{"formula": "HfO2(001) (monoclinic, hydroxylated, bridging OH at 7.6 nm⁻²)", "case": "surface Hf atom (bonded to 6 O, and to O of the adsorbate; 1.1 Å below the adsorbate-free surface's top heavy atom) beside intact adsorbed MoO2Cl2, at a coverage of 0.95/nm²", "xc": "r2SCAN ΔSCF on r2SCAN+rVV10 geometries", "remark": "its lab check passed, but had no case like this; its calibration, in a metal, may not carry over; less sure for a transition metal in a compound", "binding energy E_b of the hafnium 4f7/2 level with respect to the vacuum level of the surface without adsorbates (calibrated to one measured line) [eV]": 21.77}